DFT results

According to rev-vdW-DF2//r2SCAN+rVV10, the reaction O-SiMe2(NMe2)* + H2O + H2O → O-SiMe2(OH)* + HNMe2 + H2O (co-reactant's ligand exchange; following O-H* + SiMe2(NMe2)2 → O-SiMe2(NMe2)* + HNMe2; the grafted Si is bonded to one O of the surface) on silanol-terminated SiO2(101) in the α-cristobalite structure, αOH = 4.9 OH/nm² (single silanols only) (surface cell area 1.63 nm²) (remark: not checked against measurements) has a co-adsorption energy of both molecules before reaction, negative if bound of -0.71 eV, an overall reaction energy, from separated reactants to separated products of -0.20 eV, a reaction energy for the lowest-energy site found, between separated reactants and separated products of -0.39 eV, a reaction energy from separated reactants to adsorbed products, before desorption of -1.10 eV and a combined desorption energy of both gas-phase products of 0.90 eV.